NiWO4 (P2/c), (001) surface, 9.8 Å film by PBEsol+U (remark: not the ground state) -> net magnetic moment μ 0.33 μ_B/atom
BrOTi (Pmmn), 2D sheet, 2 layers by PBE+D3(BJ) -> mean nearest-neighbor separation 2.180 angstrom, thickness between the outermost atoms 13.26 angstrom, average interlayer spacing 8.002 angstrom